Relaxed structures from a DFT study of these cases:
- an O vacancy with added H near the interface of Al2O3 on GaN(0001)
- an O vacancy near the interface of Al2O3 on GaN(0001)

They can include metastable forms and reference structures, such as a clean host or a free molecule. Learned potentials proposed many of the starting structures, and made any amorphous part.

A periodic cell (Al52Ga75H5N75O78, charge +3), relaxed in r2SCAN:
285
Lattice="11.4785 0 0 -0.4415 11.47 0 -0.3313 -0.3754 23.6772" pbc="T T T"
N 5.581 3.265 0.005
N 8.744 2.477 0.081
N 2.541 4.027 0.086
N 10.926 4.819 0.069
N 0.821 10.182 0.116
N 6.544 0.23 0.217
N 0.327 1.742 0.196
N 4.758 6.28 0.179
N 6.953 8.644 0.201
N 3.892 9.392 0.164
N 1.686 7.103 0.276
N 10.113 7.963 0.345
N 9.189 10.895 0.264
Ga 5.125 1.488 0.702
Ga 2.155 2.222 0.721
Ga 8.328 0.701 0.838
Ga 10.472 3.049 0.776
Ga 7.262 3.405 0.798
Ga 4.308 4.492 0.791
Ga 1.254 5.261 0.786
Ga 3.455 7.624 0.834
Ga 5.631 9.923 0.828
Ga 2.579 10.681 0.788
Ga 10.966 11.406 0.842
Ga 9.933 6.186 0.898
Ga 6.295 7.063 0.927
Ga 0.408 8.463 0.887
Ga 8.689 9.135 0.933
N 5.189 1.481 2.678
N 2.115 2.236 2.684
N 10.502 3.014 2.717
N 7.402 3.763 2.669
N 4.303 4.527 2.735
N 1.219 5.3 2.728
N 9.619 6.066 2.748
N 2.554 10.662 2.735
N 8.292 0.727 2.762
N 6.525 6.832 2.771
N 3.445 7.598 2.763
N 0.369 8.377 2.804
N 8.724 9.138 2.84
N 5.642 9.9 2.764
N 10.953 11.419 2.766
Ga 6.51 0.225 3.391
Ga 3.433 0.975 3.378
Ga 0.361 1.737 3.384
Ga 8.753 2.5 3.401
Ga 5.613 3.248 3.377
Ga 2.537 4.008 3.381
Ga 10.958 4.767 3.419
Ga 7.848 5.539 3.365
Ga 4.731 6.296 3.415
Ga 1.677 7.076 3.419
Ga 10.071 7.88 3.439
Ga 3.871 9.395 3.408
Ga 0.807 10.165 3.44
Ga 9.186 10.933 3.435
Ga 6.961 8.649 3.456
N 6.519 0.215 5.327
N 3.426 0.972 5.323
N 0.346 1.732 5.328
N 8.74 2.502 5.332
N 5.644 3.258 5.308
N 2.537 4.018 5.327
N 10.941 4.784 5.346
N 7.851 5.549 5.294
N 4.756 6.321 5.336
N 3.866 9.387 5.342
N 1.665 7.071 5.351
N 10.063 7.844 5.359
N 6.964 8.625 5.37
N 0.785 10.144 5.367
N 9.183 10.92 5.364
Ga 11.391 -0.046 6.014
Ga 8.284 0.712 5.988
Ga 5.189 1.476 5.976
Ga 2.103 2.236 5.995
Ga 10.51 2.996 6.001
Ga 7.408 3.772 5.966
Ga 4.308 4.528 5.954
Ga 1.226 5.294 6.011
Ga 9.611 6.058 5.981
Ga 6.531 6.828 5.967
Ga 3.427 7.602 5.981
Ga 0.352 8.356 6.01
Ga 8.746 9.131 6.004
Ga 5.628 9.907 5.99
Ga 2.546 10.663 6.002
N 8.284 0.698 7.927
N 5.178 1.479 7.915
N 2.095 2.231 7.947
N 10.516 2.985 7.947
N 7.411 3.77 7.902
N 4.31 4.537 7.885
N 9.606 6.051 7.915
N 6.537 6.842 7.895
N 3.42 7.601 7.914
N 0.347 8.342 7.95
N 8.761 9.124 7.936
N 5.626 9.911 7.923
N 2.533 10.658 7.94
N -0.079 -0.063 7.957
N 1.215 5.287 7.968
Ga 8.734 2.481 8.544
Ga 5.635 3.266 8.517
Ga 4.764 6.331 8.499
Ga 6.973 8.644 8.526
Ga 6.51 0.224 8.579
Ga 3.42 0.96 8.588
Ga 0.346 1.699 8.632
Ga 2.567 4.009 8.557
Ga 10.902 4.783 8.59
Ga 7.841 5.56 8.556
Ga 1.671 7.083 8.594
Ga 10.064 7.819 8.59
Ga 3.859 9.386 8.561
Ga 0.785 10.115 8.621
Ga 9.191 10.914 8.59
N 5.632 3.28 10.448
N 4.771 6.347 10.414
N 6.982 8.688 10.449
N 6.48 0.259 10.534
N 3.398 0.956 10.549
N 8.737 2.476 10.472
N 2.598 4 10.519
N 7.811 5.562 10.5
N 10.064 7.788 10.532
N 3.845 9.386 10.496
N 9.209 10.924 10.53
N 0.343 1.667 10.626
N 10.873 4.78 10.56
N 1.684 7.05 10.569
N 0.794 10.057 10.578
Ga 7.407 3.756 11.029
Ga 1.217 5.24 11.021
Ga 5.148 1.54 11.127
Ga 10.469 2.964 11.121
Ga 4.376 4.593 11.077
Ga 6.505 6.886 11.059
Ga 3.472 7.597 11.107
Ga 8.764 9.14 11.076
Ga 5.624 9.922 11.085
Ga 8.281 0.699 11.187
Ga 2.105 2.24 11.172
Ga 0.331 8.276 11.24
Ga 2.535 10.629 11.197
Ga -0.079 -0.166 11.299
Ga 9.525 6.059 11.267
H 8.305 0.68 12.722
O 6.545 7.379 12.82
O 4.779 2.044 12.942
O 7.364 3.411 12.857
O 4.782 4.818 12.92
O 1.16 5.011 12.865
O 3.788 7.465 12.921
O 9.041 9.012 12.902
O 5.297 9.926 12.897
O 10.445 3.001 13.044
O 1.914 2.412 13.098
O 8.984 6.175 13.089
O 0.231 7.929 13.143
O -0.261 10.769 13.1
O 2.569 10.89 13.071
Al 8.103 7.713 13.636
Al 5.714 3.426 13.718
Al 0.582 3.508 13.745
Al 5.259 8.308 13.811
Al 8.786 2.893 13.857
Al 0.859 6.437 13.886
Al 3.949 6.036 13.968
Al 10.538 9.247 14.028
Al 4.144 10.766 13.976
Al 3.371 2.139 14.078
Al 1.128 11.212 14.295
O 8.693 1.343 14.757
O -0.348 5.575 14.796
O 6.906 8.616 14.839
O 4.122 3.544 14.927
Al 9.33 5.791 14.855
O 2.359 6.188 14.876
O 5.534 0.433 14.955
O 4.17 9.326 15.001
O 9.058 4.032 15.136
O 5.065 6.815 15.053
O 9.512 7.689 15.066
O 3.091 0.726 15.156
O 0.431 0.875 15.161
O 6.698 2.949 15.18
O 0.744 9.725 15.244
O 9.448 10.247 15.207
Al 10.16 0.492 15.37
O 0.803 3.422 15.507
Al 7.036 1.139 15.559
O 7.515 5.919 15.635
Al 7.945 9.62 15.899
Al 6.469 7.295 16.115
Al 7.513 4.19 16.232
Al -0.198 4.738 16.391
Al 4.505 0.775 16.483
O 7.258 11.082 16.524
Al 4.321 3.873 16.642
Al 2.311 6.361 16.646
Al 0.543 1.967 16.665
Al 3.972 9.05 16.685
O 10.326 1.275 16.93
O 9.74 5.746 16.863
Al 9.522 7.56 16.943
O 2.429 8.123 16.913
Al 0.963 9.238 16.898
O 7.895 8.273 17.07
O 6.133 1.387 17.179
O 3.797 2.299 17.238
O 5.908 4.449 17.227
O 0.69 6.051 17.271
O 3.276 5.108 17.428
O 5.252 7.979 17.362
O 10.786 8.795 17.364
O 3.936 10.683 17.448
O -0.232 3.444 17.672
O 8.502 3.729 17.729
Al 7.15 0.327 18.059
O 1.5 1.385 18.14
Al 9.601 2.401 18.067
O 1.566 9.873 18.518
Al 9.08 5.313 18.556
O 8.484 1.132 18.793
O 9.641 7.113 18.803
Al 3.198 2.256 18.879
Al 0.033 6.527 18.919
Al 5.864 4.585 18.983
Al 5.077 7.641 19.089
Al 10.281 9.166 19.084
O 5.911 10.732 19.235
Al 1.515 -0.029 19.255
O 2.105 3.622 19.387
Al 3.043 5.201 19.385
O 4.729 5.955 19.436
O 1.898 6.574 19.415
O 8.704 10.028 19.358
Al 4.087 10.628 19.351
O -0.612 10.896 19.364
Al 0.275 3.402 19.455
O 7.487 5.181 19.483
O 3.751 8.784 19.495
O 3.392 0.595 19.614
O 10.551 2.102 19.616
O 4.773 3.303 19.619
O 10.697 4.971 19.599
Al 1.937 8.386 19.636
Al 9.859 0.401 19.675
O 0.125 8.144 19.793
Al 7.122 9.623 19.863
O 6.521 8.023 19.959
O 1.568 -0.182 21.199
Al 7.618 5.113 21.244
H 0.069 6.777 21.172
O 6.693 2.018 21.336
O 3.127 5.077 21.325
O 3.97 10.621 21.335
O 9.302 0.573 21.418
O 0.538 3.585 21.364
Al 5.239 2.943 21.463
O 8.905 3.841 21.543
O 1.934 8.707 21.458
O 3.46 2.293 21.588
O 5.901 4.709 21.636
O 7.31 9.666 21.642
Al 3.203 0.485 21.674
O 10.165 9.236 21.703
Al 8.326 2.088 21.834
Al 10.583 4.527 21.793
O -0.548 6.359 21.798
O 4.829 7.624 21.774
Al 2.256 3.623 21.864
Al 6.675 7.976 21.91
Al 0.51 9.749 21.911
Al 4.555 5.866 21.969
N 8.016 6.686 21.995
Al 3.635 8.988 21.96
Al 8.816 10.423 22.115
Al 9.609 7.519 22.183
H 6.228 -0.173 22.871
H -0.018 1.339 22.851
H 1.357 6.772 22.936
N 3.095 0.547 23.666

A periodic cell (Al52Ga75H5N75O78, charge +3), relaxed in r2SCAN:
285
Lattice="11.4785 0 0 -0.4415 11.47 0 -0.3313 -0.3754 23.6772" pbc="T T T"
N 0.803 10.13 0.025
N 8.729 2.472 0.076
N 2.533 4.016 0.065
N 10.917 4.798 0.051
N 4.766 6.276 0.129
N 6.53 0.226 0.212
N 0.316 1.718 0.168
N 1.674 7.078 0.232
N 3.909 9.384 0.167
N 10.105 7.914 0.348
N 6.946 8.65 0.26
N 9.148 10.887 0.252
Ga 5.102 1.474 0.683
Ga 2.14 2.207 0.7
Ga 2.542 10.651 0.739
Ga 8.313 0.695 0.848
Ga 10.47 3.026 0.766
Ga 7.243 3.392 0.799
Ga 4.297 4.489 0.766
Ga 1.249 5.247 0.772
Ga 3.439 7.612 0.802
Ga 10.961 11.363 0.781
Ga 9.942 6.151 0.921
Ga 6.279 7.048 0.942
Ga 0.404 8.44 0.861
Ga 8.708 9.121 0.945
Ga 5.62 9.932 0.863
N 5.182 1.47 2.656
N 2.108 2.22 2.659
N 10.498 2.995 2.703
N 7.392 3.748 2.661
N 4.299 4.516 2.708
N 1.214 5.284 2.711
N 3.441 7.58 2.734
N 2.542 10.642 2.697
N 10.95 11.395 2.721
N 8.285 0.714 2.764
N 9.617 6.04 2.761
N 6.52 6.814 2.774
N 0.368 8.357 2.782
N 8.728 9.12 2.844
N 5.638 9.891 2.782
Ga 6.504 0.219 3.397
Ga 3.423 0.953 3.355
Ga 0.356 1.709 3.363
Ga 8.751 2.486 3.399
Ga 5.601 3.234 3.369
Ga 2.533 3.99 3.366
Ga 10.96 4.742 3.423
Ga 7.843 5.52 3.369
Ga 4.721 6.282 3.411
Ga 1.674 7.06 3.407
Ga 10.076 7.86 3.442
Ga 3.857 9.38 3.394
Ga 0.8 10.147 3.42
Ga 9.191 10.919 3.428
Ga 6.963 8.636 3.46
N 6.52 0.203 5.324
N 3.425 0.953 5.298
N 0.346 1.709 5.308
N 8.741 2.488 5.324
N 5.644 3.243 5.295
N 2.538 4 5.309
N 10.944 4.763 5.344
N 7.851 5.531 5.292
N 4.756 6.305 5.326
N 1.667 7.054 5.339
N 3.863 9.371 5.327
N 0.784 10.126 5.348
N 10.066 7.823 5.358
N 6.967 8.607 5.369
N 9.187 10.903 5.355
Ga 4.307 4.511 5.949
Ga -0.083 -0.064 6.013
Ga 8.289 0.697 5.985
Ga 5.182 1.461 5.969
Ga 2.103 2.215 5.982
Ga 10.514 2.972 6
Ga 7.408 3.753 5.966
Ga 1.231 5.276 6.007
Ga 9.613 6.038 5.985
Ga 6.533 6.809 5.968
Ga 3.428 7.587 5.976
Ga 0.355 8.34 6.007
Ga 8.751 9.115 6.003
Ga 5.627 9.89 5.983
Ga 2.544 10.648 5.992
N 8.297 0.682 7.919
N 5.176 1.461 7.899
N 2.098 2.21 7.93
N 10.522 2.961 7.943
N 7.417 3.751 7.897
N 4.315 4.519 7.874
N 9.609 6.031 7.916
N 6.547 6.821 7.894
N 3.43 7.586 7.907
N 0.353 8.326 7.945
N 8.771 9.105 7.933
N 5.634 9.892 7.913
N 2.536 10.642 7.928
N -0.07 -0.081 7.955
N 1.222 5.27 7.961
Ga 5.64 3.243 8.514
Ga 4.772 6.31 8.495
Ga 6.982 8.625 8.522
Ga 6.517 0.214 8.563
Ga 3.422 0.945 8.595
Ga 0.356 1.681 8.643
Ga 8.739 2.464 8.551
Ga 2.574 3.982 8.552
Ga 10.907 4.758 8.584
Ga 7.846 5.535 8.568
Ga 1.681 7.068 8.584
Ga 10.071 7.799 8.593
Ga 3.864 9.378 8.554
Ga 0.795 10.098 8.626
Ga 9.2 10.895 8.593
N 5.641 3.258 10.431
N 4.786 6.326 10.409
N 6.998 8.666 10.445
N 6.501 0.252 10.499
N 3.401 0.938 10.544
N 8.741 2.463 10.479
N 2.607 3.976 10.505
N 10.882 4.751 10.55
N 7.82 5.536 10.518
N 10.076 7.761 10.539
N 3.858 9.387 10.488
N 9.223 10.899 10.532
N 0.354 1.649 10.633
N 1.704 7.041 10.556
N 0.806 10.034 10.584
Ga 1.234 5.225 10.984
Ga 5.646 9.925 11.049
Ga 10.476 2.936 11.132
Ga 7.396 3.727 11.06
Ga 4.384 4.561 11.061
Ga 6.517 6.87 11.065
Ga 3.496 7.595 11.082
Ga 8.78 9.12 11.087
Ga 8.286 0.68 11.181
Ga 5.161 1.518 11.156
Ga 2.129 2.223 11.224
Ga 0.347 8.25 11.243
Ga 2.543 10.626 11.215
Ga 9.541 6.024 11.264
Ga -0.506 11.287 11.303
H 8.329 0.65 12.716
O 1.135 5.041 12.812
O 6.595 7.379 12.83
O 4.846 1.878 12.938
O 7.322 3.374 12.886
O 4.785 4.76 12.902
O 3.893 7.5 12.881
O 9.088 8.975 12.917
O 5.375 9.989 12.867
O 1.811 2.467 13.078
O 10.386 3.01 13.069
O 9.031 6.123 13.122
O -0.24 10.74 13.104
O 2.574 10.865 13.101
O 0.241 7.882 13.155
Al 8.159 7.674 13.638
Al 5.603 3.282 13.718
Al 0.484 3.625 13.76
Al 5.306 8.371 13.783
Al 8.733 2.878 13.872
Al 4.039 6.05 13.895
Al 0.865 6.399 13.895
Al 4.205 10.893 13.892
Al 10.587 9.224 14.044
Al 1.144 11.173 14.307
Al 2.769 2.426 14.578
O 2.438 6.199 14.747
O 8.64 1.324 14.773
O -0.288 5.24 14.753
Al 9.356 5.713 14.881
O 6.979 8.6 14.852
O 4.254 9.411 14.939
O 5.509 0.452 15.028
O 4.069 3.603 14.956
O 5.089 6.829 15.056
O 9.662 7.61 15.077
O 0.4 0.81 15.19
O 6.615 2.959 15.24
O 8.984 3.986 15.194
O 0.738 9.66 15.234
O 9.46 10.23 15.229
O 2.985 0.783 15.265
Al 10.13 0.49 15.374
O 1.271 3.218 15.411
Al 7.004 1.155 15.6
O 7.556 5.925 15.684
Al 7.97 9.622 15.932
Al 6.507 7.3 16.097
Al 7.463 4.202 16.258
Al 4.478 0.823 16.488
Al -0.064 4.957 16.521
Al 2.447 6.48 16.491
Al 4.072 9.153 16.619
O 7.246 11.064 16.554
Al 0.576 1.956 16.652
Al 4.315 3.951 16.66
O 10.299 1.394 16.883
O 9.821 5.79 16.895
O 0.802 6.369 16.93
Al 9.662 7.593 16.939
O 2.589 8.207 16.859
Al 1.015 9.142 16.877
O 8.009 8.257 17.086
O 6.126 1.399 17.237
O 3.796 2.371 17.247
O 5.893 4.511 17.298
O 5.322 8.046 17.323
O 3.258 5.207 17.428
O 10.821 8.849 17.423
O 3.963 10.732 17.458
O -0.094 3.525 17.558
O 8.473 3.834 17.84
Al 9.528 2.434 18.049
Al 7.128 0.298 18.08
O 1.501 1.432 18.166
Al 9.211 5.367 18.547
O 1.571 9.865 18.488
O 8.453 1.155 18.777
Al 3.206 2.288 18.896
Al 5.75 4.614 19.045
O 9.718 7.147 18.979
Al 5.045 7.669 19.017
Al 10.305 9.31 19.07
Al 1.528 -0.026 19.225
O 5.926 10.646 19.231
Al 4.095 10.64 19.344
O -0.635 11.025 19.276
Al 0.29 3.411 19.401
O 2.106 3.676 19.362
Al 2.888 5.313 19.356
O 4.631 6.004 19.442
O 8.704 10.063 19.375
O 10.513 2.17 19.546
O 7.448 5.495 19.486
O 1.664 6.639 19.486
O 3.758 8.792 19.466
O 3.392 0.602 19.596
O 4.776 3.261 19.632
O 10.67 4.907 19.581
H 7.227 6.532 19.585
Al 9.833 0.462 19.673
Al 1.938 8.445 19.651
Al -0.185 6.671 19.84
O 6.611 7.864 19.787
Al 7.146 9.517 19.809
O 0.107 8.51 20.072
O 1.567 -0.285 21.134
O 6.676 2.007 21.324
O 0.524 3.576 21.334
O 3.078 5.117 21.301
Al 7.605 5.093 21.332
O 3.983 10.634 21.318
O 9.27 0.574 21.408
Al 5.207 2.901 21.47
O 8.865 3.834 21.51
O 5.87 4.704 21.517
O 2.04 8.647 21.475
O 3.414 2.283 21.56
O 10.835 6.342 21.588
O 7.234 9.613 21.59
Al 3.159 0.454 21.651
O 4.889 7.649 21.735
Al 8.298 2.072 21.845
Al 2.233 3.635 21.846
Al 10.573 4.537 21.784
O 10.021 9.207 21.771
Al 0.46 9.576 21.756
Al 4.53 5.888 21.915
N 7.956 6.673 22.041
Al 3.681 9.007 21.975
Al 6.668 7.977 22.054
Al 8.738 10.405 22.102
Al 9.6 7.464 22.189
H -0.028 1.325 22.823
H 6.212 -0.193 22.867
H 1.321 6.747 22.889
N 3.074 0.529 23.637
N 5.239 2.887 23.643

A periodic cell (Al52Ga75H5N75O78, charge +2, net moment 1 μB), relaxed in r2SCAN:
285
Lattice="11.4785 0 0 -0.4415 11.47 0 -0.3313 -0.3754 23.6772" pbc="T T T"
N 0.799 10.071 0.021
N 8.772 2.429 0.127
N 2.542 4.003 0.085
N 9.993 7.817 0.076
N 6.548 0.159 0.235
N 0.351 1.676 0.187
N 10.988 4.758 0.164
N 4.743 6.285 0.164
N 3.926 9.364 0.181
N 1.698 7.053 0.258
N 6.97 8.537 0.262
N 9.162 10.869 0.254
Ga 5.152 1.465 0.695
Ga 2.168 2.19 0.715
Ga 7.363 3.692 0.688
Ga 9.587 6.001 0.721
Ga 10.507 2.993 0.81
Ga 4.318 4.467 0.754
Ga 1.25 5.24 0.836
Ga 6.552 6.695 0.78
Ga 3.474 7.583 0.84
Ga 0.305 8.319 0.758
Ga 2.544 10.613 0.753
Ga 10.978 11.327 0.79
Ga 8.316 0.702 0.864
Ga 8.739 9.058 0.872
Ga 5.654 9.837 0.886
N 5.186 1.43 2.667
N 2.116 2.193 2.675
N 10.507 2.958 2.738
N 7.401 3.716 2.66
N 4.312 4.482 2.705
N 9.605 6.012 2.687
N 6.534 6.76 2.721
N 0.332 8.312 2.707
N 2.539 10.608 2.705
N 10.953 11.366 2.725
N 8.29 0.675 2.776
N 1.235 5.254 2.76
N 3.438 7.56 2.763
N 8.738 9.076 2.786
N 5.647 9.847 2.791
Ga 5.639 3.207 3.338
Ga 6.511 0.18 3.388
Ga 3.429 0.923 3.353
Ga 0.361 1.683 3.371
Ga 8.731 2.468 3.379
Ga 2.554 3.966 3.373
Ga 10.936 4.749 3.375
Ga 7.852 5.486 3.357
Ga 4.76 6.263 3.366
Ga 1.663 7.044 3.385
Ga 10.059 7.783 3.384
Ga 6.968 8.55 3.397
Ga 3.863 9.349 3.395
Ga 0.785 10.088 3.381
Ga 9.185 10.869 3.401
N 6.515 0.174 5.325
N 3.419 0.924 5.305
N 0.345 1.68 5.32
N 8.732 2.458 5.325
N 5.639 3.214 5.29
N 2.538 3.972 5.324
N 10.933 4.742 5.326
N 7.847 5.502 5.302
N 4.753 6.279 5.311
N 1.655 7.037 5.329
N 10.057 7.792 5.328
N 6.964 8.576 5.335
N 3.861 9.347 5.333
N 0.776 10.088 5.325
N 9.179 10.87 5.341
Ga 4.312 4.488 5.934
Ga 6.526 6.785 5.945
Ga 8.285 0.67 5.97
Ga 5.181 1.438 5.955
Ga 2.1 2.19 5.981
Ga 10.503 2.954 5.973
Ga 7.4 3.725 5.955
Ga 1.217 5.253 5.976
Ga 9.605 6.011 5.966
Ga 3.422 7.555 5.952
Ga 0.339 8.31 5.985
Ga 8.741 9.08 5.97
Ga 5.631 9.859 5.962
Ga 2.532 10.616 5.974
Ga 10.946 11.37 5.987
N -0.084 -0.109 7.94
N 8.281 0.663 7.921
N 5.165 1.443 7.899
N 2.088 2.19 7.943
N 10.505 2.943 7.933
N 7.399 3.727 7.904
N 4.306 4.5 7.877
N 1.204 5.251 7.948
N 9.595 6.011 7.914
N 6.529 6.809 7.887
N 3.41 7.563 7.899
N 0.338 8.303 7.937
N 8.754 9.086 7.917
N 5.621 9.878 7.908
N 2.518 10.617 7.92
Ga 8.726 2.445 8.544
Ga 5.622 3.22 8.517
Ga 2.557 3.976 8.537
Ga 7.825 5.518 8.544
Ga 4.756 6.294 8.481
Ga 6.966 8.612 8.508
Ga 3.851 9.354 8.534
Ga 6.5 0.199 8.565
Ga 3.417 0.914 8.577
Ga 0.331 1.657 8.613
Ga 10.897 4.737 8.567
Ga 1.663 7.042 8.575
Ga 10.054 7.784 8.568
Ga 0.777 10.073 8.613
Ga 9.185 10.876 8.574
N 4.761 6.32 10.404
N 6.972 8.671 10.443
N 6.467 0.261 10.522
N 3.393 0.904 10.537
N 8.724 2.451 10.487
N 5.614 3.241 10.456
N 2.581 3.976 10.505
N 10.86 4.735 10.548
N 7.786 5.527 10.506
N 10.052 7.757 10.522
N 3.837 9.368 10.476
N 9.205 10.894 10.524
N 0.32 1.626 10.612
N 1.678 7.011 10.569
N 0.782 10.011 10.582
Ga 1.2 5.203 11.025
Ga 6.489 6.872 11.048
Ga 2.106 2.193 11.131
Ga 10.458 2.922 11.135
Ga 7.38 3.715 11.053
Ga 4.361 4.559 11.057
Ga 3.47 7.584 11.077
Ga 8.761 9.118 11.062
Ga 5.611 9.929 11.057
Ga 8.266 0.668 11.188
Ga 5.111 1.521 11.194
Ga 9.516 6.021 11.206
Ga 0.322 8.226 11.242
Ga 2.521 10.592 11.213
Ga -0.522 11.265 11.302
H 8.307 0.62 12.724
O 6.539 7.41 12.818
O 7.326 3.367 12.894
O 4.79 4.8 12.897
O 1.026 4.983 12.875
O 3.857 7.523 12.888
O 9.06 9.003 12.906
O 5.298 10.037 12.873
O 4.686 1.998 13.007
O 1.867 2.375 12.973
O 10.413 2.987 13.103
O 8.98 6.164 13.063
O -0.256 10.706 13.121
O 2.529 10.8 13.099
O 0.195 7.837 13.15
Al 8.098 7.724 13.6
Al 0.596 3.446 13.73
Al 5.63 3.358 13.757
Al 5.252 8.422 13.772
Al 8.749 2.912 13.913
Al 4.029 6.072 13.893
Al 0.814 6.369 13.946
Al 10.565 9.208 14.04
Al 4.131 10.944 13.964
Al 1.13 11.069 14.345
Al 3.011 2.337 14.359
O 2.425 6.189 14.735
O 8.685 1.35 14.783
Al 9.328 5.742 14.752
O 6.946 8.646 14.831
O 5.589 0.5 15.003
O 4.164 3.624 14.982
O -0.351 5.414 14.962
O 9.592 7.631 15.042
O 4.252 9.45 14.971
O 5.077 6.845 15.061
O 0.47 0.742 15.237
O 3.139 0.697 15.171
O 8.998 4.066 15.208
O 6.692 3.031 15.254
O 1.454 3.099 15.274
O 0.65 9.531 15.283
O 9.438 10.253 15.255
Al 10.189 0.518 15.397
Al 7.05 1.228 15.598
O 7.602 5.996 15.71
Al 7.9 9.709 15.902
Al 6.484 7.339 16.081
Al 7.494 4.279 16.331
Al 4.534 0.869 16.486
Al 2.481 6.527 16.46
Al 0.689 2.068 16.599
O 7.247 11.142 16.569
Al 4.345 3.982 16.703
Al 4.086 9.214 16.653
O 10.367 1.58 16.806
Al -0.206 5.298 16.756
O 0.773 6.767 16.841
Al 9.519 7.726 16.823
O 2.679 8.219 16.875
Al 0.917 8.826 16.906
O 7.923 8.36 17.09
O 6.16 1.489 17.224
O 3.825 2.385 17.256
O 5.346 8.087 17.321
O 5.928 4.549 17.393
O 3.216 5.232 17.397
O 9.768 6.087 17.383
O 0.104 3.72 17.486
O 4.024 10.792 17.475
O 10.676 8.781 17.598
O 8.545 3.925 17.843
Al 9.545 2.511 18.016
Al 7.144 0.396 18.076
O 1.527 1.458 18.133
O 1.537 9.807 18.451
O 8.496 1.225 18.747
Al 3.27 2.308 18.922
Al 9.092 5.378 18.94
Al 5.033 7.652 18.981
Al 1.563 -0.026 19.157
Al 5.859 4.604 19.212
Al 10.305 9.366 19.244
O 5.934 10.797 19.274
O -0.609 11.07 19.294
Al 0.36 3.483 19.364
O 2.178 3.695 19.351
Al 2.927 5.331 19.364
O 4.652 6.012 19.4
O 1.714 6.665 19.444
O 3.817 8.841 19.437
O 8.695 10.163 19.363
Al 4.106 10.686 19.357
O 10.571 2.246 19.461
O 10.798 5.004 19.523
O 3.394 0.604 19.578
Al 9.885 0.552 19.65
H 7.435 7.388 19.607
Al 1.984 8.469 19.642
O 4.832 3.206 19.677
O 6.667 7.99 19.727
O 7.492 5.195 19.852
O 9.466 7.172 19.906
Al 7.147 9.71 19.856
Al -0.088 6.648 19.99
O 0.164 8.477 20.098
O 1.602 -0.279 21.119
O 0.585 3.555 21.309
O 3.008 5.184 21.301
O 4.02 10.675 21.324
O 9.293 0.62 21.378
O 6.944 2.689 21.411
O 5.653 4.796 21.533
O 2.1 8.678 21.455
O 3.417 2.29 21.568
Al 5.172 2.995 21.586
O 9.152 3.816 21.571
O 10.07 9.346 21.635
O 7.221 9.709 21.612
Al 3.157 0.469 21.694
Al 7.455 4.56 21.657
O -0.458 6.286 21.719
O 4.922 7.71 21.682
Al 9.674 7.517 21.828
Al 0.524 9.613 21.78
Al 8.52 2.148 21.95
Al 2.254 3.655 21.881
Al 10.736 4.508 21.982
Al 4.431 5.963 21.993
Al 3.707 9.056 22.015
Al 6.651 8.085 22.123
Al 8.778 10.466 22.125
H 0.015 1.301 22.843
H 6.224 -0.281 22.894
H 1.361 6.663 22.916
N 5.266 2.838 23.64
N 7.53 5.087 23.603
N 3.092 0.498 23.653
